DFT results

| Formula | Case | Method | Remark | Result |
|---|---|---|---|---|
| reaction RuCp(CO)2* → Ru(CO)2* + (Cp)* on Ru(10-15) | - | optB88-vdW//rev-vdW-DF2 | this method puts whole depositions too far uphill | reaction energy at infinite separation of the adsorbed species -0.24 eV |
| hydroxylated monoclinic ZrO2(-111), with 4.5 bridging OH per nm² | reaction O-H* + HfCl4 → O-HfCl3* + HCl at a full inhibitor layer of butylphosphonic acid (bound by BuPO3H2 + OH* → PC4H10O3* + H2O; 4.5 per nm²), less one molecule per cell,, 1.33 nm² cell | rev-vdW-DF2//r²SCAN+rVV10 | not checked against measurements; other bonds change too; the reference layer relaxed to a lower form | energy of the adsorbed products relative to the separated reactants 0.32 eV |
| CH3N* dissociation into CH3* and N* on the N-terminated ε-TaN(10-11) surface | - | optB88-vdW//rev-vdW-DF2 | not checked against measurements | reaction energy at infinite separation of the adsorbed species -0.31 eV |
| reaction CCHCHC* → CHCHC* + C* on Si-terminated C54-TiSi2(111) | - | optB88-vdW//rev-vdW-DF2 | not checked against measurements; the surface itself rearranges | reaction energy at infinite separation of the adsorbed species -0.09 eV |
| the reaction Al(CH3CH(CH2)CH3)3Cl* → Al(CH3CH(CH2)CH3)2Cl* + CH3CH(CH2)CH3* on Al/Ni-terminated NiAl(110) | - | optB88-vdW//rev-vdW-DF2 | this method puts whole depositions too far uphill | reaction energy at infinite separation of the adsorbed species -0.40 eV |
| amorphous Si3N4, surface groups: 4.3 NH2/nm² + 4.3 NH/nm² | reaction [C2H3O2]* + Mo(cht)(CO)3 → [C2H3O2]Mo(cht)(CO)2* + CO (Mo(cht)(CO)3 = tricarbonyl(cycloheptatriene)molybdenum) at a full inhibitor layer of acetic acid (bound by AcOH + NH2* → C2H3O2* + NH3; 4.3 per nm²), less one molecule per cell,, 1.16 nm² periodic slab model | HSE06-D3(BJ)//r²SCAN+rVV10 | not checked against measurements; its edge-sharing tetrahedra may be unusually reactive; one patch of a glass that a learned potential made; the separated products may be too high; the slab has a lower form | E(separated products) − E(separated reactants) 1.00 eV |
| amorphous Si4O5N2 | reaction Si-O + NH3 → Si-NH2 + H-O of one molecule with one Si-O bond, at one 1.61 Å bond picked as typical, with the attacked Si bonded to 3 O and 1 N, and the leaving O to 2 Si at an angle of 131° to the bond | rev-vdW-DF2 on r²SCAN+rVV10 geometries | the same calculation in r2SCAN+rVV10 missed its lab check on reaction energies; a learned potential made the glass; the attacked bond doesn't fully break | ΔrE relative to the infinitely separated molecule and glass, negative if exoergic 1.84 eV |
| RhSi(011) surface process NH2* + O* → NH* + OH* (terminating layer Si, MnP-type crystal, axis order b < a < c) | - | RPBE//rev-vdW-DF2 | not checked against measurements | reaction energy at infinite separation of the adsorbed species 0.22 eV |
| the reaction CH2NC* → CHNC* + H* on Si-terminated IrSi(011) (axes b < a < c) | - | r²SCAN+rVV10//rev-vdW-DF2 | not checked against measurements | reaction energy at infinite separation of the adsorbed species 0.46 eV |
| reaction C2H2* → 2 CH* on Al-terminated θ-CuAl2(001) | - | r²SCAN+rVV10//rev-vdW-DF2 | not checked against measurements | reaction energy at infinite separation of the adsorbed species -0.84 eV |
| the reaction HCO* → CH* + O* on Si-terminated tetragonal WSi2(112) | - | r²SCAN+rVV10//rev-vdW-DF2 | not checked against measurements; the surface itself rearranges | reaction energy at infinite separation of the adsorbed species -1.63 eV |
| the reaction HCN* → CN* + H* on Al-terminated γ-TiAl(110) | - | rev-vdW-DF2 | not checked against measurements | reaction energy at infinite separation of the adsorbed species 0.10 eV |
| clean W(110) | reaction PhNMe2 → C8H10N* + H* (by C-H scission; PhNMe2 = N,N-dimethylaniline), 1.13 nm² periodic slab model | RPBE//r²SCAN+rVV10 | not checked against measurements | energy of the adsorbed products relative to the separated reactants -1.47 eV |
| the reaction SiBr3N(CH3)2* → SiBr2N(CH3)2* + Br* on Si-terminated TiSi(210) (axes b < c < a) | - | rev-vdW-DF2 | not checked against measurements | reaction energy at infinite separation of the adsorbed species -1.67 eV |
| HCHO* → HCO* + H* on Rh(111) | - | RPBE//rev-vdW-DF2 | not checked against measurements | reaction energy at infinite separation of the adsorbed species -0.49 eV |
| amorphous Al2O3 | reaction Al-O + CH3OH → Al-OCH3 + H-O of one molecule with one Al-O bond, mean over 3 typical bonds | r²SCAN+rVV10 | this method missed its lab check on reaction energies; a learned potential made the glass; the search is unsure in glasses with a metal; many such bonds gave no path; at some sites the attacked bond doesn't fully break; at some sites it includes a lasting rearrangement of the glass | ΔrE relative to the infinitely separated molecule and glass, negative if exoergic 3.16 eV |
| OH-terminated amorphous TiO2 (4.1 OH nm⁻²) | reaction BuSH → SBu* + H* (by S-H scission; BuSH = butanethiol), 1.46 nm² periodic slab model | ωB97M-V//r²SCAN+rVV10 | not checked against measurements; one patch of a glass that a learned potential made; the product is barely a minimum | energy of the adsorbed products relative to the separated reactants -0.67 eV |
| reaction Co(EtCp)* → Co(cyclo[C(CHCH3)CHCHCHCH])* + H* on Si-terminated CoSi2(111) | - | rev-vdW-DF2 | this method puts whole depositions too far uphill | reaction energy at infinite separation of the adsorbed species 0.11 eV |
| the reaction SiH3SiH2* → SiH3* + SiH2* on Ni/Si-terminated NiSi(111) | - | r²SCAN+rVV10//rev-vdW-DF2 | not checked against measurements | reaction energy at infinite separation of the adsorbed species -0.69 eV |
| Si(100)-(2×1), with one Cl on each dimer atom | reaction Cl* + B2H6 → H* + B2H5Cl, 1.18 nm² cell | r²SCAN+rVV10 | not checked against measurements | energy of the adsorbed products relative to the separated reactants 0.03 eV; E(separated products) − E(separated reactants) 0.27 eV; energy cost of desorbing the volatile by-product 0.24 eV |
| pristine (100) surface of TiN | reaction [C5H7O2]* + Mo(C6H6)2 → [C5H7O2]Mo(C6H6)* + C6H6 at a full inhibitor layer of acetylacetone (enol) (bound by Hacac → C5H7O2* + ½ H2; 3.4 per nm²), 1.78 nm² periodic slab model | rev-vdW-DF2//r²SCAN+rVV10 | not checked against measurements; a structure isn't fully relaxed | energy of the adsorbed products relative to the separated reactants 1.02 eV; E(separated products) − E(separated reactants) 1.34 eV |
| OH-covered wurtzite CoO(0001) (5.7 bridging OH/nm²) as a model for the native oxide on Co | reaction O-H* + MoO2Cl2 → O-MoO2Cl* + HCl, 1.40 nm² periodic slab model | r²SCAN+rVV10 | not checked against measurements | reaction energy including product desorption, relative to the separated reactants, with the surface annealed -1.61 eV |
| reaction NbCl5* + SiH3* → NbCl4* + SiH3Cl* on the Si-terminated NbSi2(10-12) surface | - | r²SCAN+rVV10//rev-vdW-DF2 | this method puts whole depositions too far uphill | reaction energy at infinite separation of the adsorbed species -0.04 eV |
| clean Cu(111) | reaction Ru(EtCp)2 → C14H17Ru* + H* (by C-H scission; Ru(EtCp)2 = bis(ethylcyclopentadienyl)ruthenium) at a full inhibitor layer of trichloro(propyl)silane (bound by Si(nPr)Cl3 → SiC3H7Cl2* + Cl*; 2.0 per nm²), 1.48 nm² periodic slab model | r²SCAN+rVV10 | not checked against measurements; the inhibitors move aside, over an unknown barrier | energy of the adsorbed products relative to the separated reactants 0.34 eV |
| OH-terminated amorphous HfO2 (6.7 OH nm⁻²) | reaction [C2H5O]* + HfCp(NMe2)3 → NMe2* + [C2H5O]Hf(C5H5)(NMe2)2 (HfCp(NMe2)3 = (cyclopentadienyl)tris(dimethylamido)hafnium) at a full inhibitor layer of ethanol (bound by EtOH + OH* → C2H5O* + H2O; 5.9 per nm²), 1.19 nm² periodic slab model | rev-vdW-DF2//r²SCAN+rVV10 | not checked against measurements; one patch of a glass that a learned potential made | E(separated products) − E(separated reactants) 0.53 eV |
| AlBrCl3* dissociation to AlCl3* + Br* on the Al3Sc(111) surface exposing both Al and Sc | - | r²SCAN+rVV10//rev-vdW-DF2 | this method puts whole depositions too far uphill | reaction energy at infinite separation of the adsorbed species -0.70 eV |
| reaction Co(Cp)* + O* → Co* + cyclo[CH(O)CHCHCHCH]* on Co(0001) | - | r²SCAN+rVV10//rev-vdW-DF2 | this method puts whole depositions too far uphill | reaction energy at infinite separation of the adsorbed species 0.85 eV |
| the reaction MoOCl3* + BH2* → MoOCl2* + BH2Cl* on Mo(110) | - | r²SCAN+rVV10//rev-vdW-DF2 | this method puts whole depositions too far uphill | reaction energy at infinite separation of the adsorbed species 0.75 eV |
| bond cleavage in SiIOH* yielding OH* and SiI* on a hexagonal MoSi2(10-11) surface terminated by Si atoms | - | optB88-vdW//rev-vdW-DF2 | not checked against measurements | reaction energy at infinite separation of the adsorbed species -0.30 eV |
| H-covered Ge(110) | reaction H* + H* → H2(g) (recombinative desorption) at two bonded surface atoms (Ge-H and Ge-H), 1.36 nm² cell | HSE06-D3(BJ)//r²SCAN+rVV10 with a ωB97M-V cluster correction | not checked against measurements | ΔE to the non-interacting products (reaction energy) 1.49 eV; reaction energy to the adsorbed products, before desorption 1.40 eV; energy needed to release the adsorbed product into the gas phase 0.08 eV |
| the reaction NH3* + Cl* → NH2* + HCl* on Si-terminated TaSi2(10-12) | - | optB88-vdW//rev-vdW-DF2 | not checked against measurements | reaction energy at infinite separation of the adsorbed species 0.72 eV |
| the reaction Ru(Me-amd)2(CO)2* → Ru(CH3NC(CH3)NCH2)(Me-amd)(CO)2* + H* on Al-terminated RuAl(100) | Me-amd: N,N'-dimethylacetamidinate | rev-vdW-DF2 | this method puts whole depositions too far uphill | reaction energy at infinite separation of the adsorbed species -1.89 eV |